DFT results

At the r²SCAN+rVV10 level, the reaction As-Se + HCl → As-Cl + H-Se of one molecule with one As-Se bond in As$_{2}$Se$_{3}$ (amorphous) (at one 2.42 Å bond picked for a low transition state, with the attacked As bonded to 3 Se, and the leaving Se to 2 As at an angle of 105° to the bond) (remark: this method missed its lab check on reaction energies; a learned potential made the glass; the attacked bond doesn't fully break) shows a reaction energy relative to the gas-phase molecule and the pristine glass (negative = exothermic) of 0.07 eV.
At the r²SCAN+rVV10 level, a 4-atom Pd cluster on monolayer 1T-PtSe2 (lowest form found, unreacted with the surface) (remark: this method missed its lab check; this method wrongly makes the bulk metal magnetic) shows a per-atom energy with the bulk metal as zero of 1.41 eV.
At the r²SCAN ΔSCF on r²SCAN+rVV10 geometries level, a Si atom (bonded to 2 H and 2 I, and to N of the surface) of intact adsorbed SiH2I2 on bare cubic TaN(100), distorted (coverage 0.65 per nm²) (remark: its lab check passed, but had no case like this; the thin slab distorts; the surface is metastable, as it has a lower form; the slab is probably too thin, so it may be 0.4 eV off; at best metastable, as a reacted form is lower) shows an E$_{B}$(Si 2p3/2) (E$_{F}$ = 0, calibrated to one experimental line) of 101.84 eV.
At the RPBE on r²SCAN geometries level, a Ge substitutional on Si in TiSi$_{2}$ [#63] (the lowest of the inequivalent sites) (remark: not checked against measurements) shows a solution energy of Ge relative to bulk Ge and bulk Si of 0.35 eV.
At the r2SCAN level, one Ir interstitial in porous carbon-doped oxide (SiCOH) with a methyl-to-Si ratio of 2/3 (charge +1, mean over cells) (remark: the glass is a bond-switching model) shows a Bader charge of Ir in the initial state of the migration of 0.09 e, a total spin moment at the initial state (IS) of the hop of 0.0 Bohr magnetons, a nearest-neighbour distance of Ir in the initial state of migration of 1.55 Å and an E$_{strain}$(IS) of the amorphous host, migration of 8.41 eV.
At the r²SCAN+rVV10 level, a 6-atom Pd cluster on bare wurtzite ZnO(10-10) (lowest flat-lying form) shows a shortest intracluster Pd–Pd distance of 2.51 Å, a shortest interatomic distance to O in the surface of 1.99 Å, a q$_{B}$(cluster) of 0.12 e, a total Hirshfeld spin moment of the cluster of 0.0 Bohr magnetons and an adhesion energy relative to the free cluster frozen in its supported geometry (positive = bound) of 8.41 eV.
According to r2SCAN, a Ga atom (neighbours O at 1.82, 1.83, 1.85 and 1.85 Å; nearest metal Zn at 2.74 Å; 4.88 Å from the defect) at an O vacancy holding one H (charge 0; as H on metal; the missing O was bonded to 2 Ga and 1 Zn; nearest metals Zn at 1.6 Å, Ga at 1.9 Å, Ga at 2.1 Å, Zn at 3.1 Å and Zn at 3.5 Å) in amorphous Ga-Zn oxide (Ga:Zn = 1:2) (remark: a learned potential made the glass; this form is never the stable one in HSE06) has a spin-up minus spin-down s-electron count in the atomic PAW sphere of 0.003 electrons, a p-projected spin density integrated over the atomic PAW sphere of 0.005 electrons and a local d spin magnetization in the PAW sphere of 0.002 electrons.
At the r²SCAN on r²SCAN+rVV10 geometries level, a surface N atom (bonded to 2 Si, and to Al of the adsorbate; 0.2 Å below the adsorbate-free surface's top heavy atom; N-Si 1.65 to 1.72 Å, N-adsorbate Al 2.21 Å) beside the adsorbed product of the step AlMe2(OiPr) → AlMe(OiPr)* + Me* on bare (0001) face of beta-Si$_{3}$N$_{4}$ (coverage 0.67 per nm²) (remark: the surface is metastable, as it has a lower form; the product may have lower forms) shows a net Bader charge of the nitrogen atom in the ground state of -2.22 e and a QTAIM charge of N in the presence of the core hole, including the hole's charge of -1.68 e.
At the HSE06-D3(BJ)//r²SCAN+rVV10 with a ωB97M-V cluster correction level, the etch step (*Ge)GeF3 → *GeF + GeF2(g) (GeF2 leaving; once the site has reacted with 2 HF) on (2×1) Ge(100) with one hydrogen atom chemisorbed on each atom of the surface dimers (1.28 nm² cell) (remark: r2SCAN+rVV10 missed its lab check on barriers) shows a ΔE‡ of 1.05 eV and an overall E$_{a}$ (max. rise from any state to a later one, incl. desorption) of 1.05 eV.
At the PBEsol on HSE06 geometries level, substitutional Mg complexed with a H interstitial in C [#227] (charge +1, spin 1, about C3v symmetry, nucleus: C with 3 C at 1.47 to 1.53 Å and 1 Mg at 1.83 Å, with the most spin, mean of 3 alike) shows a ¹³C Fermi contact term a of 15.1 MHz, a ¹³C anisotropic hyperfine parameter b (A∥ = a + 2b) of 20.8 MHz and a ∫(ρ↑ − ρ↓) dV over the atom's Voronoi cell of 0.338 electrons.
According to PBE0-D3(BJ)//ωB97X-D3(BJ), SiCl$_{2}$(CH$_{3}$)(N(CH$_{3}$)$_{2}$)(g) + HCl(g) → SiCl$_{3}$N(CH$_{3}$)$_{2}$(g) + CH$_{4}$(g) has a 298 K reaction enthalpy of -81.0 kJ mol⁻¹.
According to HSE06, a Bi substitutional on Ga in ordered Ga$_{0.875}$Al$_{0.125}$As [#216] (an ordered alloy, on the 4a site with 4 As neighbours at a mean 2.46 Å) has a max. stable charge state q of 2 e and a lower limit of the stable charge states of 0.00 e.
At the rev-vdW-DF2 level, the elementary step RhCl(CO)$_{2}$(ads) + H(ads) → Rh(CO)$_{2}$(ads) + HCl(ads) on RhAl(110) (Al/Rh termination) precovered with 11.9 H atoms/nm² (1.01 nm² cell) (remark: this method missed its lab check on clean surfaces' barriers) shows an activation energy E$_{a}$ (reference: reactants adsorbed separately) of 1.26 eV.
According to harmonic transition-state theory on optB88-vdW//rev-vdW-DF2, AlH(CH$_{3}$)$_{2}$* → AlH(CH$_{3}$)* + CH$_{3}$* on Al/Ni-terminated NiAl(110) with 22.4 Ni/nm² preadsorbed (0.94 nm² cell) (remark: the same calculation in rev-vdW-DF2 missed its lab check on clean surfaces' barriers; the surface itself rearranges; the program warned about an electronic state; the layer rearranges into a higher form than its reference, and a lower one may exist; an adsorbed state may be short-lived; it may split as it lands) has a log₁₀ of the forward rate constant k$_{f}$ (s⁻¹) at 200 °C of 8.8, a log₁₀ of the forward rate constant k$_{f}$ (s⁻¹) at 300 °C of 9.5 and a log₁₀ of the forward rate constant k$_{f}$ (s⁻¹) at 400 °C of 10.1.
According to optB88-vdW//rev-vdW-DF2, the reaction of adsorbed SiH$_{4}$ with adsorbed F to form adsorbed SiH$_{3}$ and adsorbed HF on the Si-terminated (110) facet of Mo$_{5}$Si$_{3}$ (remark: not checked against measurements) has a ΔE$_{rxn}$ (species adsorbed separately) of 0.75 eV.
According to r2SCAN, an O atom (bonded to 3 Ga; 1.75 Å from the defect) at an O vacancy holding two H (charge +2; as one H on metal and a hydroxyl; the missing O was bonded to 3 Ga; nearest metals Ga at 1.9 Å, Ga at 2.2 Å, Ga at 2.3 Å, In at 3.5 Å and Ga at 3.7 Å) in a-InGaO (In:Ga = 1:5) (remark: not checked against measurements; a learned potential made the glass; without the cell's charged background, about 0.2 eV higher per unit of positive charge; with the core hole its sign may differ) has an initial-state ΔBE(O 1s) vs. the O mean in the defect-free film of 1.01 eV and an initial-state ΔBE(O 1s) vs. the same atom without the defect of 0.24 eV.